First-principles data

compound & symmetry & system & method & remark & result \\
\hline
CuNi & P-6m2, #187 & - & DFT (r2SCAN) & - & DOS near E$_{F}$ (about ±0.2 eV) 0.768 states/eV per atom; average band velocity magnitude at E$_{F}$ 3.626 10⁵ m/s; spin polarization near the Fermi level -42.08 %; largest single-site spin moment (m$_{max}$) 0.278 μ_B \\
Ni$_{2}$HfSi$_{2}$(100) surface & I4/mmm, #139 & slab thickness = 3.7 Å & WC & - & DOS near E$_{F}$ (about ±0.2 eV) 0.612 states/eV per atom \\
WGeSi & - & (010) film, thickness ≈ 8 Å, indexed as {001} in the underlying tetragonal cell, Pt substituted for the outermost Ge & DFT (LDA) & - & DOS near E$_{F}$ (about ±0.2 eV) 0.682 states/eV per atom \\
GaAgAsBr & Cc, #9 & - & optB88-vdW & doubtful & DOS near E$_{F}$ (about ±0.2 eV) 0.012 states/eV per atom \\
B20 MnSi & P213 & (001) surface, 9.0 Å film & DFT (LDA) & - & DOS near E$_{F}$ (about ±0.2 eV) 0.558 states/eV per atom; spin polarization near the Fermi level -31.90 %; largest single-site spin moment (m$_{max}$) 3.042 μ_B \\
PdNiGe2 & Pmn21 & (100) surface, 3.5 Å film & DFT (PBEsol) & - & DOS near E$_{F}$ (about ±0.2 eV) 0.607 states/eV per atom \\
Mo2Fe & Fmmm & (001) surface, 12.9 Å film & DFT (PBE) & - & DOS near E$_{F}$ (about ±0.2 eV) 0.885 states/eV per atom; spin polarization near the Fermi level 6.92 %; largest single-site spin moment (m$_{max}$) 2.348 μ_B \\
Co2ZrSi2 & I4/mmm & (100) surface, 7.4 Å film & DFT (LDA) & - & DOS near E$_{F}$ (about ±0.2 eV) 0.987 states/eV per atom \\
WTa$_{3}$N$_{4}$(100) surface & Imm2, #44 & slab thickness = 7.3 Å & DFT (PBEsol) & - & DOS near E$_{F}$ (about ±0.2 eV) 0.496 states/eV per atom \\
W2Mo5 & C2/m & (001) surface, 5.2 Å film & DFT (PBEsol) & - & DOS near E$_{F}$ (about ±0.2 eV) 1.141 states/eV per atom \\
RuNiCu & I4mm & (110) surface, 5.5 Å film & DFT (PBE) & - & DOS near E$_{F}$ (about ±0.2 eV) 1.547 states/eV per atom \\
TaNiB2 & Pnma & (001) surface, 4.1 Å film & DFT (r2SCAN) & - & DOS near E$_{F}$ (about ±0.2 eV) 0.551 states/eV per atom \\
KNi2Se2 & I4/mmm & - & DFT (LDA) & - & DOS near E$_{F}$ (about ±0.2 eV) 1.127 states/eV per atom \\
NbTaC$_{2}$ & R-3m, #166 & - & DFT (PBEsol) & - & DOS near E$_{F}$ (about ±0.2 eV) 0.337 states/eV per atom; average band velocity magnitude at E$_{F}$ 7.328 10⁵ m/s \\
full-Heusler SnMnNi$_{2}$(110) surface & - & slab thickness = 8.6 Å & DFT (PBE) & - & DOS near E$_{F}$ (about ±0.2 eV) 0.654 states/eV per atom; spin polarization near the Fermi level -29.11 %; largest single-site spin moment (m$_{max}$) 3.757 μ_B \\
PbTaSe$_{2}$(11-20) surface & P-6m2, #187 & slab thickness = 5.2 Å & DFT (r2SCAN) & doubtful & DOS near E$_{F}$ (about ±0.2 eV) 0.553 states/eV per atom \\
CaBe2Ge2 & P4/nmm & - & RPBE+D3 & - & DOS near E$_{F}$ (about ±0.2 eV) 0.160 states/eV per atom \\
hcp zirconium(0001) surface & - & slab thickness = 12.8 Å & RPBE & - & DOS near E$_{F}$ (about ±0.2 eV) 1.313 states/eV per atom \\
MoTa(010) surface & Cmmm, #65 & slab thickness = 6.9 Å & DFT (PBEsol) & - & DOS near E$_{F}$ (about ±0.2 eV) 0.954 states/eV per atom \\
PtRuNb$_{2}$(110) surface & P4/mmm, #123 & slab thickness = 8.1 Å & DFT (LDA) & - & DOS near E$_{F}$ (about ±0.2 eV) 0.975 states/eV per atom \\
OsRuB4 & Pmm2 & (110) surface, 4.9 Å film & DFT (PBE) & - & DOS near E$_{F}$ (about ±0.2 eV) 0.392 states/eV per atom \\
NiAg & P-6m2 & - & DFT (LDA) & doubtful & DOS near E$_{F}$ (about ±0.2 eV) 1.241 states/eV per atom; average band velocity magnitude at E$_{F}$ 2.547 10⁵ m/s; largest single-site spin moment (m$_{max}$) 0.315 μ_B \\
FeCo(11-20) surface & R-3m, #166 & slab thickness = 3.7 Å & DFT (PBEsol) & doubtful & DOS near E$_{F}$ (about ±0.2 eV) 1.143 states/eV per atom; spin polarization near the Fermi level -67.72 % \\
SrBaSi$_{4}$(100) surface & I-4m2, #119 & slab thickness = 6.7 Å & DFT (PBEsol) & - & DOS near E$_{F}$ (about ±0.2 eV) 0.449 states/eV per atom \\